{"compound": "alpha-aluminium oxide", "system": "Oᵢ-Ge_Al complex, charge -3, atom: Ge with 7 O at 1.98 to 2.54 Å, part of the defect", "method": "HSE06 ΔSCF on r2SCAN geometries", "remark": "such values missed their lab check", "core-level Ge 2p binding-energy shift (relative to Ge on Al's site at charge +1) [eV]": -4.14}